Computed values

According to DFT-r2SCAN, the (110) surface of HfPd4Zn5 (space group P4/mmm) (4.4 Å thick) has a surface energy of 1.40 J/m².
At the MACE-MPA-0 (machine-learned potential) level, Ga6PAs2Sb3 (space group Cm) shows a volume of 26.0 Å³ per atom.
According to DFT-r2SCAN, substitutional Pt on the Ni site (Pt_Ni) (site 1 of 3) in parkerite-type Ni3Bi2Se2 (sublattice concentration 1/12) has a density of states within about 0.4 eV of the Fermi level of 0.336 states/eV per atom.
At the LDA+U level, the (11-20) surface of BaMnPtO6 (space group P312) (10.2 Å thick) shows a largest spin moment on one atom of 2.873 μB.
According to SevenNet-0+D3(BJ) (machine-learned potential), perovskite lanthanum yttrium oxide has a volume of 15.3 Å³ per atom.
According to SCAN+rVV10, a neutral missing Ir atom (v_Ir) (8-fold site) in Ir2Ni3Cu3Al8 (space group P4mm) (32-atom host supercell, chemical potentials taken from the elemental phases) (remark: doubtful: it includes the strain energy of another functional's geometry) has a defect formation energy of 2.74 eV.
According to DFT-r2SCAN, the (110) surface of Fe3Co2Pd (space group P4/mmm) (7.7 Å thick) has a surface energy of 2.30 J/m².
At the DFT (LDA) level, the (101) surface of Ta4Mo (space group I4/mmm) (9.5 Å film) shows a work function of 3.36 eV.
According to MVS, ScHfIrPd (space group F-43m) has a calculated band gap of 0.00 eV.
At the DFT-PBEsol level, a neutral missing Au atom (Va_Au) in V5Au (space group Cmmm) (Au-rich limit, 24-atom supercell) shows a defect formation energy of 2.53 eV.
At the TASK level, substitutional F on the O site (F_O) in anti-ThCr2Si2-type Gd2BiO2 (25% F doping) shows a density of states within about 0.4 eV of the Fermi level of 0.171 states/eV per atom, a spin polarisation near the Fermi level of -2.89 %, a net spin moment of the cell of 28 μB and a largest spin moment on one atom of 6.754 μB.
At the DFT-PBEsol level, RhNiP (space group P4/nmm) shows a density of states within about 0.2 eV of the Fermi level of 0.136 states/eV per atom.
According to HISS, the (110) surface of half-Heusler ZrPdGe (space group F-43m) (6.5 Å thick) (remark: doubtful) has a work function of 4.06 eV.
According to DFT (LDA), substitutional P on the O site (P_O) in powellite (calcium molybdate) (sublattice concentration 1/16) has a net spin moment of the cell of 1 μB and a largest spin moment on one atom of 0.680 μB.
According to optB88-vdW, the (110) surface of AgIn4 (space group I4/m) (14.6 Å thick) has a calculated band gap of 0.00 eV.
According to DFT-PBEsol, the (11-20) surface of SrCaRhGa (space group R3m) (8.5 Å film) has a surface energy of 0.77 J/m².
According to DFT-PBEsol, Mg2ZnCdS3Se (space group P4/mmm) has an energy of formation of -0.91 eV per atom.
According to DFT-r2SCAN, substitutional H on the O site (H_O) in rutile-type silica (25% H doping) (remark: doubtful: the result may have an error that comes from the set-up or the analysis) has a mean distance from the doped site to its 3 nearest neighbours of 1.851 Å.
At the DFT-r2SCAN level, Hf3ZrIr2Ga6 (space group R3m) shows a volume of 16.5 Å³ per atom.
According to vdW-DF3-opt1, Sb substituting for Nb in Rb2NbCl6 (space group Fm-3m) (1 in 4) has a substitution energy of 1.81 eV.
According to HISS, the (100) surface of SrIrNiSb2 (space group P4/nmm) (9.1 Å thick) has a density of states within about 0.2 eV of the Fermi level of 0.490 states/eV per atom.
According to DFT (LDA), substitutional Br on the S site (Br_S) in MgAg2TiS4 (space group I-4) (sublattice concentration 1/16) (remark: doubtful: it includes the strain energy of another functional's geometry) has a substitution energy of 0.59 eV.
At the optPBE-vdW level, a neutral interstitial B atom (B_i) in CaPtGa (space group P-6m2) (36-atom host supercell, chemical potentials taken from the elemental phases) (remark: doubtful: it includes the strain energy of another functional's geometry) shows a defect formation energy of 1.04 eV.
At the DFT-PBEsol level, HfNi8 (space group I4/mmm) shows a volume of 11.3 Å³ per atom.